DFT results

Calculations on a complex of a chlorine-for-oxygen substitution and a gallium-for-aluminum substitution (Cl(O)–Ga(Al)) in alpha-Al2O3 (charge +2, spin 1/2, about C1 symmetry, nucleus: Cl with 3 Al at 2.14 to 2.27 Å and 1 Ga at 2.33 Å, part of the defect, 2.76 Å from the atom with the most spin) with DFT-HSE06 (remark: the isotropic part lacks core polarization; in a test radical the isotropic part was over 25% off the all-electron value) yield a ³⁵Cl isotropic hyperfine coupling constant of -0.31 MHz and an anisotropic ³⁵Cl hyperfine parameter b (A∥ = a + 2b) of 1.79 MHz.